First-principles data

r2SCAN gives orthorhombic YPt₂Sn [Cmcm, No. 63] a unscreened plasma energy of free electrons of 3.87 eV, a least unscreened plasma energy over polarisations of 3.00 eV, a lowest plasmon of 13.07 eV, a plasmonic quality −ε1/ε2 at 633 nm of 0.05, a sunlight absorbed by an opaque piece of 45 % and a daylight through a 10 nm film of 29 %.
r2SCAN predicts that tetragonal Y₂RhGe₂ [P4/mbm, No. 127] has a reflectance (450 nm) of 46 %, a reflectance (550 nm) of 45 %, a reflectance (633 nm) of 47 % and a reflectance (650 nm) of 47 %.